{"formula": "RbK2H2F", "sg": "I4/mmm", "case": "-0.75% biaxial strain in the (001) plane", "xc": "DFT (LDA)", "energy relative to the unstrained cell [meV/atom]": 0.423, "mean in-plane stress, positive in tension [GPa]": -0.511}
{"formula": "MnPd2Pb", "sg": "Fm-3m", "case": "+1.2% biaxial strain in the (001) plane", "xc": "PET-OMat-S (machine-learned potential)", "energy relative to the unstrained cell [meV/atom]": 0.211, "mean in-plane stress, positive in tension [GPa]": 0.152}
{"formula": "Ag3PS4", "sg": "Pmn21", "case": "+1.5% biaxial strain in the (001) plane", "xc": "DFT-PBEsol", "energy relative to the unstrained cell [meV/atom]": 2.365, "mean in-plane stress, positive in tension [GPa]": 1.253}
{"formula": "AlP", "sg": "P42/mnm", "case": "+0.5% biaxial strain in the (100) plane", "xc": "DFT-PBEsol", "energy relative to the unstrained cell [meV/atom]": 0.361, "mean in-plane stress, positive in tension [GPa]": 0.571}
{"formula": "Rb2YScSe4", "sg": "P2/m", "case": "+2.4% uniaxial strain along [001], other dimensions held", "xc": "DFT-r2SCAN", "energy relative to the unstrained cell [meV/atom]": 3.788, "uniaxial stress, positive in tension [GPa]": 1.685}
{"formula": "InN", "sg": "F-43m", "case": "+2.4% biaxial strain in the (001) plane, other dimensions held", "xc": "DFT (LDA)", "energy relative to the unstrained cell [meV/atom]": 15.64, "mean in-plane stress, positive in tension [GPa]": 6.810}
{"formula": "SrCa2As2", "sg": "P-3m1", "case": "+2.4% biaxial strain in the (0001) plane", "xc": "r²SCAN+D3(BJ)-ATM", "energy relative to the unstrained cell [meV/atom]": 7.650, "mean in-plane stress, positive in tension [GPa]": 1.621}
{"formula": "Ag2CdSiSSe3", "sg": "Cm", "case": "+2% biaxial strain in the (001) plane", "xc": "SevenNet-0 (machine-learned potential)", "energy relative to the unstrained cell [meV/atom]": 2.272, "mean in-plane stress, positive in tension [GPa]": 0.724}